DFT results

HSE06 ΔSCF gives a Si atom (bonded to 4 C at 1.86 to 1.89 Å; 2.6 Å from the defect's centre; 4.7 Å into the 4H-SiC from the interface) at interstitial H (charge +1; 2.9 Å into the 4H-SiC from the interface) in a stack of SiO2/4H-SiC(1-100) (remark: atoms' shifts narrowly missed their lab check; one small model of the interface; the frozen core made Si's shifts 12% too large in test molecules) a Si 2p BE shift (reference: mean peak position inside defect-free 4H-SiC) of 0.43 eV.

HSE06 ΔSCF predicts that a Si atom (bonded to 1 S at 2.15 Å and 3 Si at 2.30 to 2.36 Å; bonded to the added S; 0.9 Å into the Si from the interface) at a Si dangling bond (backed by three Si, a centre of the Pb family) with added SH (charge 0; 0.3 Å into the amorphous SiO2 from the interface) in a stack of SiO2/Si(001) (model 3) (remark: atoms' shifts narrowly missed their lab check; one small model of the interface; the frozen core made Si's shifts 12% too large in test molecules) has a Si 2p core-level shift relative to the mean binding energy inside defect-free Si of 0.33 eV.